At the DFT-LDA level, Ag3Al2Ga(010) surface (Pmmn) (4.4 Å film) (remark: doubtful) shows a work function φ of 4.58 eV.

According to DFT (r2SCAN), AlMoN2(11-20) surface (P3m1) (9.0 Å film) has a work function φ of 3.70 eV.

At the DFT (PBEsol) level, AuO3Ra2(001) surface (Immm) (13.4 Å film) shows a work function φ of 1.49 eV.

According to hybrid DFT (HSE06), a (110)-oriented film of IrMgZn (about 9 Å thick, with In for the outermost Mg) has a work function φ of 4.59 eV.

According to rVV10, a free-standing 2D crystal of Pd2SSeTe2 (P3m1) (2 layers) (remark: doubtful) has a work function φ of 6.11 eV.

According to HISS, the (100) surface of Ru3RhAl4 (I4/mmm) (4.2 Å film) has a work function φ of 4.74 eV.

At the DFT (r2SCAN) level, a (10-10)-oriented film of Pd6SiSn2 (about 12 Å thick (on the ordered crystal's own axes), with Ni for the outermost Pd) shows a work function φ of 4.62 eV.

At the DFT (PBEsol) level, CoFe3Mn(110) surface (Imm2) (6.0 Å film) (remark: doubtful) shows a work function φ of 5.19 eV.

According to hybrid DFT (HSE06), stannite Cu2GeHgS4(100) surface (I-42m) (13.6 Å film) (remark: doubtful) has a work function φ of 6.31 eV.

At the DFT (r2SCAN) level, the (101) surface of PtPd2Al (I4/mcm) (8.9 Å film) shows a work function φ of 4.91 eV.

At the DFT (r2SCAN) level, a (100) film of PdAg3 (about 12 Å thick ({0001} on the underlying hexagonal axes), with Li for the outermost Ag) shows a work function φ of 3.75 eV.

According to DFT (r2SCAN), a (110)-oriented film of CrMo (about 10 Å thick) has a work function φ of 4.68 eV.